Calculated properties

r2SCAN+U gives Mo₂YF₁₁ (space group Ibam, No. 72) a field gradient Vzz (Y) of 4.69 ×10²¹ V/m², a field gradient's asymmetry (Y) of 0.52, a field gradient Vzz (Mo) of 13.1 ×10²¹ V/m², a field gradient's asymmetry (Mo) of 0.83, a quadrupole coupling size (Mo) of 6.96 MHz and a highest NQR line (Mo) of 1.89 MHz. DFT (r2SCAN) predicts that Mg2PtAg (space group Fm-3m) (remark: metallic, and in good metals electrons carry most of the heat) has an electronic thermal conductivity by Wiedemann Franz at 300 K of 160 W/(m K), a bulk over shear modulus of 2.75, a longitudinal sound speed of 4.12 km/s, a transverse sound speed of 2.04 km/s, a mean sound speed of 2.29 km/s, a Debye temperature of 267 K and a minimum lattice thermal conductivity of 0.70 W/(m K). DFT (r2SCAN) predicts that HfRb₂Si₂O₇ (space group P2₁/m, No. 11) has an energy above hull of 0.0 meV/atom, a cohesive energy of 6.15 eV/atom, a density of 4.92 g/cm³ and a formation energy with spin-orbit coupling of -3.062 eV/atom. r2SCAN+U gives Cu2FeOCl2 (space group Cmc21) a net moment of 0.00 μB per atom. r2SCAN+U gives VZnF₅ (space group C2/c, No. 15) an energy of formation of -2.90 eV per atom. DFT (r2SCAN) gives Ca4ZnGa2 (space group R-3m) a net moment of 0.08 μB per atom. DFT (r2SCAN) gives Re₂CuKO₈ (space group P-3, No. 147) a quadrupole coupling size (Cu) of 2.35 MHz, a highest NQR line (Cu) of 1.18 MHz, a field gradient Vzz (Re) of 8.61 ×10²¹ V/m², a field gradient's asymmetry (Re) of 0.00, a quadrupole coupling size (Re) of 404 MHz and a highest NQR line (Re) of 121 MHz. DFT (r2SCAN) predicts that NbPtSi (space group Pnma) has a unscreened plasma energy of free electrons of 2.88 eV, a least unscreened plasma energy over polarisations of 2.61 eV, a lowest plasmon of 21.65 eV, a sunlight absorbed by an opaque piece of 48 %, a daylight through a 10 nm film of 21 % and a width of hyperbolic range of 0.00 eV. DFT (r2SCAN) predicts that Al₅ZnRu₆ (space group Immm, No. 71) has a plasma frequency of 6.04 eV, a rms Fermi velocity of 4.72 ×10⁵ m/s, a resistivity times mean free path of 7.03 ×10⁻¹⁶ Ω m², a lowest plasma frequency of 5.69 eV, a highest plasma frequency of 6.42 eV and a resistivity times mean free path along best axis of 6.45 ×10⁻¹⁶ Ω m². r2SCAN+rVV10 predicts that Bi₂Hf (space group I4/mcm, No. 140) has a calculated band gap with spin-orbit coupling of 0.00 eV. hybrid DFT (HSE06) gives Mg2Sn3O8 (space group C2/m) a calculated band gap of 4.17 eV. DFT (r2SCAN) gives Ru₂CoYC (space group P4/mmm, No. 123) a mean Bader basin volume (Y) of 12.9 Å³, a mean Bader basin volume (Co) of 12.2 Å³, a mean Bader basin volume (Ru) of 17.1 Å³ and a mean Bader basin volume (C) of 8.5 Å³. DFT (r2SCAN) gives GaZr₂Mg (space group P4/mmm, No. 123) a mean Bader charge (Mg) of 1.42 e, a mean Bader charge (Zr) of 0.26 e and a mean Bader charge (Ga) of -1.90 e. DFT (r2SCAN) predicts that Au₂Cu₅Pt₂ (space group C2/m, No. 12) has an absorption of a small sphere in water (400 to 700 nm) of 19 μm²/μm³ and an absorption of a small sphere in water (700 to 1350 nm) of 4.8 μm²/μm³. r2SCAN+U predicts that LiTl2V3F12 (space group R-3m) has an energy of formation of -2.93 eV per atom. DFT (r2SCAN) predicts that NiGd (space group Cmcm, No. 63) has a reflectance (450 nm) of 53 %, a reflectance (550 nm) of 55 %, a reflectance (633 nm) of 57 % and a reflectance (650 nm) of 57 %.